Simulation summary

clean GaAs(110), Cl atom (in Cl3Ti; bonded to Ti; one of 3 alike) of the adsorbed product of the step TiCl4 → TiCl3* + Cl*, θ = 0.74 nm⁻² by PBEsol ΔSCF on r2SCAN+rVV10 geometries (remark: its lab check passed, but had no case like this; the product may have lower forms; less sure, as electrons probably drifted into a level that the hole pulls down) => binding energy Eb of the chlorine 2p3/2 level with respect to the vacuum level of the surface without adsorbates (calibrated to one measured line) 204.29 eV
a-InGaZnO (In:Ga:Zn = 2:2:1) with one O atom replaced by Cl, charge +1, as a chloride ion, with Cl bonded to Zn at 2.48 Å, In at 2.97 Å, In at 2.99 Å by DFT-r2SCAN (remark: a learned potential made the glass) => highest defect-mode frequency in the harmonic, fixed-host approximation 195 1/cm, net Bader charge of that chlorine atom -0.70 e
ZrO₂:Mg,Nb (6.25 and 12.5 cat%, respectively) in the monoclinic P21/c phase, stress-free, Zr₂₆Nb₄Mg₂O₆₄ SQS supercell, one configuration by DFT-r2SCAN (remark: not checked against measurements) => smallest of the three pseudocubic lattice parameters 5.119 Å, intermediate edge length of the pseudocubic cell 5.196 Å, longest cell edge in the pseudocubic setting 5.305 Å
rutile GeO₂, Fe_Ge defect, energetically preferred configuration in each charge state by DFT-HSE06 (remark: the supercell may bias an open shell's anisotropy; not checked against measurements) => lowest eigenvalue of the elastic dipole tensor in charge state 0 (positive for lattice expansion) -3.1 eV, intermediate eigenvalue of the elastic dipole tensor in charge state 0 (positive for lattice expansion) -2.7 eV, largest principal value of the elastic dipole tensor in charge state 0 (positive for lattice expansion) -1.2 eV
the reaction Pt(acac)2(g) + 2 AlH3(N(CH3)3)(g) → Pt(s) + 2 AlH2(acac)(g) + 2 N(CH3)3(g) + H2(g), acac: acetylacetonate by optB88-vdW//rev-vdW-DF2 (remark: this method missed its lab check, putting depositions too far uphill) => reaction energy without zero-point or thermal corrections -3.68 eV, free energy of reaction, ΔGr, at 200 °C and a partial pressure of 1 bar for each gas -5.23 eV, free energy of reaction, ΔGr, at 300 °C and a partial pressure of 1 bar for each gas -5.52 eV, free energy of reaction, ΔGr, at 400 °C and a partial pressure of 1 bar for each gas -5.81 eV
the reaction CoCp2* → Co(cyclo[CCHCHCHCH])(Cp)* + H* on Co/Si-terminated CoSi(100) precovered with 5.1 CH3 per nm², 1.56 nm² cell by harmonic transition-state theory on rev-vdW-DF2 (remark: this method missed its lab check on clean surfaces' barriers; any barrier to entering the layer is left out; may be too fast, as any rise to the separated fragments isn't counted) => decadic logarithm of the reactive sticking coefficient at 300 °C in the absence of blocking by the layer -0.1
the reaction Mo(acac)3* → Mo(acac)2* + acac* on Mo(110) precovered with 11.4 Si per nm², 1.75 nm² cell, acac: acetylacetonate by harmonic transition-state theory on RPBE//rev-vdW-DF2 (remark: the barrier may be far too high, as the path may not begin at the reactant's lowest pose; the path may rise further; only an estimate, as no saddle converged; may be too fast, as any rise to the separated fragments isn't counted; the reactant is unbound in this method, so this means little) => log10(k1/s⁻¹), forward step, T = 200 °C 3.8, log10(k1/s⁻¹), forward step, T = 300 °C 5.6, log10(k1/s⁻¹), forward step, T = 400 °C 6.8
C-type O₃Y₂, (Hf_Y + Ge_Y) complex, energetically preferred configuration in each charge state by DFT-HSE06 (remark: the supercell may bias an open shell's anisotropy; not checked against measurements) => CTL (-1/-2) referenced to the valence band edge, cell volume changed hydrostatically by -1.5% 5.156 eV, CTL (-1/-2) referenced to the valence band edge, cell volume changed hydrostatically by +1.5% 5.041 eV, Ev-referenced -1/-2 charge-state transition energy at -2% biaxial strain in the (001) plane, most favourable orientation 5.162 eV, Ev-referenced -1/-2 charge-state transition energy at +2% biaxial strain in the (001) plane, most favourable orientation 4.959 eV, CTL (-1/-2) from the valence band edge at -1% strain, [110] uniaxial loading, most favourable orientation 5.107 eV, CTL (-1/-2) from the valence band edge at +1% strain, [110] uniaxial loading, most favourable orientation 5.087 eV
zircon (O₄SiZr), Niᵢ defect by DFT-HSE06 (remark: a lower state may be missing; this method missed its lab check on levels) => emission FWHM at 300 K for hole capture in charge state +1 0.77 eV
4H-CSi, (Mg_Si + B_Si) complex, Si_k–Si_k site pair, M(q = -1) = 2 μ_B, M(q = -2) = 1 μ_B by DFT-HSE06 (remark: the spin is unsure; from an extrapolated curve; such barriers missed their lab check, and real ones can be far lower) => height of the crossing point above the initial-state minimum in the configuration coordinate diagram, electron capture at q = -1 2.18 eV, height of the crossing point above the initial-state minimum in the configuration coordinate diagram, hole capture at q = -2 0.58 eV
individual Mg atom on a free-standing 1H-MoSe₂ monolayer in which O occupies one Se site of the upper Se plane, at the site where it settles coming from above, 81 atoms per repeat unit of the sheet by r2SCAN+rVV10 => HOMO energy relative to the vacuum level on the atom's side -4.46 eV, ε_LUMO relative to E_vac on the atom's side -4.00 eV
gaseous Cd(diglyme)(hfac)2, from the crystal structure (P1̄, Z = 4, primitive cell) by rev-vdW-DF2 => net dipole moment 6.97 D, minimum harmonic wave number 12 1/cm, average cadmium–oxygen bond length 2.375 Å
bromellite (BeO), (V_O + F_O) complex, energetically preferred configuration in each charge state by DFT-r2SCAN (remark: not checked against measurements) => lowest diagonal component of the elastic dipole tensor in its principal axes, for charge state -1 and a Fermi level at the valence band edge (positive if it swells the crystal) 0.8 eV, middle of the three eigenvalues of the elastic dipole P, charge state q = -1, Fermi level pinned at the VBM, P > 0 for expansion 0.9 eV, maximum eigenvalue of the elastic dipole tensor Pij for q = -1 and EF = E_VBM (positive = expansive) 16.8 eV
α-GaN, (Beᵢ + Zn_Ga) complex, charge +1, atom: Be with 3 N at 1.65 to 1.75 Å, 1 Zn at 2.23 Å and 4 Ga at 2.27 to 2.61 Å, part of the defect by DFT-r2SCAN => QTAIM atomic charge of Be in the ground state 1.68 e
amorphous In-Zn oxide (In:Zn = 2:1), In atom (with a share of the trapped electrons; neighbours O at 2.20, 2.20, 2.25 and 2.30 Å; nearest metal Zn at 2.60 Å; 1.84 Å from the defect) at an O vacancy (charge 0; the missing O was bonded to 1 In and 2 Zn; nearest metals Zn at 1.7 Å, In at 1.8 Å, Zn at 2.4 Å, In at 3.5 Å and In at 3.5 Å) by LAK on r2SCAN geometries (remark: such values missed their lab check, which had only other elements; a learned potential made the glass; includes a lasting rearrangement of the glass) => C_Q(¹¹⁵In) -256 MHz, EFG asymmetry parameter η 0.73
hexagonal Ti in P6₃/mmc, loosely packed step along the [11̄00] direction on the (0001) facet, vicinal (1 1 2̄ 11), 8.0 Å terraces, step height 1 ML, no reconstruction, avg. of 2 alternating steps by DFT-PBEsol (remark: such dipoles came out smaller than the few measured ones) => step dipole per period along the edge (positive values lower the work function) 0.742 D
non-crystalline In-Zn oxide of metal composition In:Zn = 1:5, Zn atom (bonded to 4 O; 3.84 Å from the defect) at an O vacancy (charge 0; the missing O was bonded to 2 In and 2 Zn; nearest metals In at 1.7 Å, Zn at 1.9 Å, Zn at 2.1 Å, In at 2.9 Å and Zn at 3.2 Å) by HSE06 on r2SCAN geometries (remark: such values missed their lab check; a learned potential made the glass; it may ionize in a larger cell) => ⁶⁷Zn quadrupolar coupling constant C_Q 15.4 MHz
amorphous InGaZnO_x (In/Ga/Zn molar ratio 10/1/1), O atom (neighbours In at 2.15 Å (which has 5 O), In at 2.16 Å (5 O), In at 2.16 Å (4 O), In at 2.52 Å (5 O); 2.48 Å from the defect) at an O vacancy holding one H (charge -1; as H on metal; the missing O was bonded to 3 In and 1 Ga; nearest metals In at 1.8 Å, Ga at 1.9 Å, In at 2.4 Å, In at 2.8 Å and In at 3.4 Å) by LAK on r2SCAN geometries (remark: such values missed their lab check; a learned potential made the glass; it may ionize in a larger cell; metals trap two of the electrons, and in HSE06 such forms are almost never as stable as charge +1) => ¹⁷O quadrupolar coupling constant C_Q 3.02 MHz, EFG asymmetry parameter η 0.60
the reaction CHC(CF3)(O)O* → CHC(CF3)O* + O* on Ir(100) by r2SCAN+rVV10//rev-vdW-DF2 (remark: not checked against measurements) => reaction energy relative to isolated adsorbed species, without coadsorbate interactions -0.70 eV
H-covered Ge(001)-2×1, reaction GeCl4(g) + H* → GeCl3* + HCl(g) (exchange with a surface group; the two bonds swap partners) at a surface Sn atom next to Ge, cell cross-section 2.56 nm² parallel to the surface by r2SCAN+rVV10 => zero-point vibrational contribution to the energy of reaction, from isolated reactants to isolated products -0.02 eV
wurtzite AlN, (Zr_Al + Ti_Al) complex, charge 0, spin 1, about Cs symmetry, nucleus: Ti with 4 N at 1.99 to 2.10 Å, part of the defect and with the most spin by DFT-HSE06 (remark: the ground state is unsure) => net unpaired spin inside the atomic Voronoi polyhedron 1.097 electrons, PAW-sphere s spin population of the atom 0.009 electrons, integrated p spin density inside the atomic PAW sphere 0.029 electrons, atomic d spin population ρd (PAW sphere) 0.935 electrons
4H-SiC (P63mc) with Mg on 6.25% of the C sites (3.0×10²¹ cm⁻³), periodic array of neutral dopants, site beside 4 Si (quasi-cubic), at the undoped r2SCAN lattice, site symmetry 1, no spin-orbit coupling by DFT-r2SCAN (remark: not checked against measurements; the structure may be peculiar to so small a cell; another form is close in energy, and other methods may prefer it; one dopant per cell can't show mixed charge states) => ratio of free-carrier concentration in the host bands to dopant concentration 0.00
polar Pca2₁ phase of HfO₂ with 6.25 cat.% Er and compensating vacancies on 1.56% of O sites, (001) film, 0% biaxial strain, Hf₃₀Er₂O₆₃ SQS cell, homogeneous polarization switching via the tetragonal phase by r2SCAN+rVV10 (remark: this method missed its lab check; the tetragonal structure is no minimum here, so the path may pass by others; real films switch at far lower fields) => homogeneous-switching coercive field from the path's steepest slope, forward 14.9 MV/cm, Ec,int from the path's maximum slope, backward direction 13.4 MV/cm
clean β-Ga₂O₃(010), reaction Ga(dmae)2* + Hdmae(g) → Ga(dmae)3* + H* (on O) (dmae = 2-dimethylaminoethoxide) at a top Ga atom (originally bonded to 3 O), simulation cell with a 1.37 nm² cross-section parallel to the surface by rev-vdW-DF2//r2SCAN+rVV10 (remark: not checked against measurements; a state may be metastable; crowded by its periodic images; the surface is metastable, as it has a lower form) => ΔE of ligand uptake -1.15 eV
InSb (F-43m) with S on 3.12% of the Sb sites (4.5×10²⁰ cm⁻³), periodic array of neutral dopants, at the undoped r2SCAN+rVV10 lattice, no spin-orbit coupling by LAK on r2SCAN geometries (remark: not checked against measurements; the Fermi level is uncertain; the sampled k-points may miss some valleys) => height of the Fermi level above the conduction band bottom 1.001 eV
monoclinic HfO2 in P21/c, Au on Hf's site, charge -3, Au relaxed off the site, like an interstitial beside a vacancy, no free-carrier scattering, averaged over directions by HSE06 (partly with r2SCAN force constants) + T-matrix and Boltzmann transport (remark: the same calculation in r2SCAN missed its lab check on dopants that give free carriers; the defect's scattering is probably a little low; the host's anharmonic force constants fit less well than usual) => defect concentration at which κ_latt(300 K) is 10% below its defect-free value 1.3e+19 cm^-3, defect concentration at which κ_latt(300 K) is 50% below its defect-free value 2.2e+20 cm^-3
hexagonal AlCV₂ in P6₃/mmc, La_Al defect by DFT-r2SCAN => La magnetic moment 0 μ_B, relaxation volume 15.8 Å^3, minimum La-V distance 2.80 Å, minimum La-Al distance 3.00 Å
tetragonal (P4mm) PbZr₀.₅Ti₀.₅O₃(001) sandwiched between short-circuited Ag(001) electrodes, 16 cation planes thick, ending in (Zr,Ti)O2 below and PbO above, ordered alloy, fcc Ag strained to fit the film, single domain, polarized toward the top interface by LDA on r2SCAN+rVV10 geometries (remark: not checked against measurements; sensitive to the k-mesh) => electric field across the film thickness (negative when opposing the polarisation) -2.1 MV/cm
polar orthorhombic (Pca21) Hf0.5Zr0.5O2 with Ga on 12.5% of the cation sites and compensating vacancies on 3.12% of the O sites, (001) film at -2% biaxial strain, one quasi-random Hf14Zr14Ga4O62 cell, uniform polarization reversal with the polar and spacer layers swapping roles by DFT-PBEsol (remark: the same calculation in r2SCAN+rVV10 missed its lab check; real films switch at far lower fields) => homogeneous-switching coercive field from the path's steepest slope, forward 9.0 MV/cm, Ec,int from the path's maximum slope, backward direction 18.5 MV/cm
non-crystalline Ga-Zn oxide of metal composition Ga:Zn = 1:5, H atom (neighbours Zn at 1.67 Å (which has 2 O), Ga at 1.79 Å (4 O); nearest O at 2.55 and 2.56 Å) at an O vacancy with one H 2.5 Å away (charge -1; as H on metal; the missing O was bonded to 1 Ga and 3 Zn; the metals nearest to the vacant site are Ga at 1.6 Å, Zn at 1.6 Å, Zn at 1.7 Å, Zn at 2.5 Å and Ga at 3.2 Å) by DFT-r2SCAN (remark: such values missed their lab check, which had only other elements; a learned potential made the glass; metals trap two of the electrons, and in HSE06 such forms are almost never as stable as charge +1) => ²H quadrupole coupling C_Q (eQV_zz/h) 0.069 MHz, EFG asymmetry parameter η 0.24
non-crystalline In-Ga oxide of metal composition In:Ga = 1:5, O atom (bonded to 1 In and 2 Ga; 3.56 Å from the defect) at interstitial H (charge -1; as a hydroxyl; nearest metals Ga at 2.6 Å, In at 2.7 Å, Ga at 2.8 Å, Ga at 2.9 Å and Ga at 3.2 Å) by DFT-r2SCAN (remark: such values missed their lab check; a learned potential made the glass; metals trap two of the electrons, and in HSE06 such forms are almost never as stable as charge +1; includes a lasting rearrangement of the glass) => ¹⁷O quadrupolar coupling constant C_Q -4.04 MHz, EFG asymmetry parameter η 0.83
MgO in Fm-3m, Cu on Mg's site, charge 0, spin 1/2, about D4h symmetry, nucleus: Cu with 6 O at 2.03 to 2.16 Å, part of the defect and with the most spin by DFT-HSE06 (remark: transition-metal guests' couplings missed their lab check; much of the isotropic part may be the PAW potential's error; the orbital term is left out, and may be large) => A_iso(⁶³Cu) -238 MHz